Calculated properties

wurtzite AlN (No. 186), Y-for-Al substitution next to a Zr-for-Al substitution (Y_Al–Zr_Al), charge -1, spin 1, about Cs symmetry, nucleus: Al with 4 N at 1.88 to 1.90 Å, 5.41 Å from the atom with the most spin, mean of 2 alike | PBEsol on HSE06 geometries (remark: sensitive to the k-mesh; the isotropic part lacks core polarization) | isotropic ²⁷Al hyperfine coupling a: 3.94 MHz | axial ²⁷Al hyperfine coupling b (A∥ = a + 2b): 0.27 MHz